DFT results

extra Sb atom in FSG dielectric (SiOF) (7% F), charge state q = +3, lowest-energy site per supercell, averaged over supercells / r2SCAN (remark: this method missed its lab check; the glass is a bond-switching model) / minimum interatomic distance to Sb: 1.90 angstrom